Task: estimate the isotropic Eliashberg theory in r2SCAN result for D022 VNi3 (I4/mmm).
Answer: isotropic Eliashberg T$_c$ (r2SCAN) 0.0 K